DFT results

H₂O* → OH* + H* on ethylbenzene-precovered Ru(0001) (1.3 molecules/nm²), 1.59 nm² cell, PhEt: ethylbenzene; rev-vdW-DF2 (remark: this method missed its lab check on clean surfaces' barriers; any barrier to entering the layer is left out); transition-state energy referenced to the vapour-phase reactant: 0.04 eV
the reaction RhCl(CO)2* → Rh(CO)2* + Cl* on Rh(111) precovered with 7.9 CO per nm², 1.01 nm² cell; r2SCAN+rVV10//rev-vdW-DF2 (remark: the same calculation in rev-vdW-DF2 missed its lab check on clean surfaces' barriers; the barrier may be too high, as the path starts above the reactants' lowest state; the layer rearranges into a higher form than its reference, and a lower one may exist; any barrier to entering the layer is left out; the slab's lower magnetic state isn't used); transition-state energy referenced to the vapour-phase reactant: -2.31 eV
dissociation of adsorbed C₂H₄ into 2 adsorbed CH₂ on the N/Ti-terminated TiN(100) surface; RPBE//rev-vdW-DF2; transition-state energy referenced to the vapour-phase reactant: 2.85 eV
reaction Mo(CH2CHCH2)Cp(CO)2* → Mo(CH2CHCH2)(CO)2* + (Cp)* on Mo(110) precovered with 1.7 (Cp) per nm², cell cross-section 1.75 nm^2; optB88-vdW//rev-vdW-DF2 (remark: the same calculation in rev-vdW-DF2 missed its lab check on clean surfaces' barriers; a lower path may have been missed; only an estimate, as no saddle converged; DFT didn't follow the whole path); transition-state energy referenced to the vapour-phase reactant: -2.25 eV
reaction Ir(EtCp)(cod)* → Ir(cyclo[CCH2CH2CHCHCH2CH2CH])(EtCp)* + H* on Ir(111) precovered with 5.6 NH per nm², 1.61 nm² cell, cod: 1,5-cyclooctadiene; r2SCAN+rVV10//rev-vdW-DF2 (remark: the same calculation in rev-vdW-DF2 missed its lab check on clean surfaces' barriers; the layer has a lower arrangement that the search missed; the layer rearranges into a higher form than its reference, and a lower one may exist; the search may have missed a lower arrangement of the layer; any barrier to entering the layer is left out); transition-state energy referenced to the vapour-phase reactant: -0.24 eV
the reaction HCHO* → HCO* + H* on Si-terminated C49-TiSi2(021) (axes a < c < b); RPBE//rev-vdW-DF2; transition-state energy referenced to the vapour-phase reactant: 0.01 eV
surface dissociation step SiHI₃* + * → SiHI₂* + I* on Ni/Si-terminated NiSi(111); RPBE//rev-vdW-DF2 (remark: the saddle is mainly another motion than the bond's breaking; further bonds break past the saddle); transition-state energy referenced to the vapour-phase reactant: 0.45 eV
SiHCl₃* → SiHCl₂* + Cl* on the Si-terminated NiSi₂(111) surface; RPBE//rev-vdW-DF2; transition-state energy referenced to the vapour-phase reactant: 1.10 eV
HCl(a) → Cl(a) + H(a) step on a tetragonal MoSi₂(112) slab with Si termination and a pre-existing O adlayer of 14.5 atoms per nm², cell cross-section 1.24 nm^2; optB88-vdW//rev-vdW-DF2 (remark: the same calculation in rev-vdW-DF2 missed its lab check on clean surfaces' barriers; the layer has a lower arrangement that the search missed; the surface itself rearranges; the layer rearranges into a higher form than its reference, and a lower one may exist; may include a further rebuilding of the surface); transition-state energy referenced to the vapour-phase reactant: 0.16 eV; transition-state energy relative to that on the clean surface, both referenced to the gas phase: 0.21 eV
reaction Cu(acac)2* → Cu(acac)* + acac* on Al-terminated θ-CuAl2(001) precovered with 2.7 CH3CH(CH2)CH3 per nm², 1.83 nm² cell, acac: acetylacetonate; RPBE//rev-vdW-DF2 (remark: the surface itself rearranges; the layer rearranges into a higher form than its reference, and a lower one may exist; the search may have missed a lower arrangement of the layer); transition-state energy referenced to the vapour-phase reactant: -0.14 eV
reaction Ni(iPr-amd)2* → Ni(CH3CH(CH2)NC(CH3)NCH(CH3)CH3)(iPr-amd)* + H* on Al/Ni-terminated NiAl(110) precovered with 2.4 CH3 per nm², 1.64 nm² cell, iPr-amd: N,N'-diisopropylacetamidinate; rev-vdW-DF2 (remark: this method missed its lab check on clean surfaces' barriers; any barrier to entering the layer is left out); transition-state energy referenced to the vapour-phase reactant: -0.33 eV
cyclopentadienyl detachment step on Al–Sc-terminated Al3Sc(111) (Al(CH3CH(CH2)CH3)2(Cp)* → Al(CH3CH(CH2)CH3)2* + (Cp)*); RPBE//rev-vdW-DF2; transition-state energy referenced to the vapour-phase reactant: 0.43 eV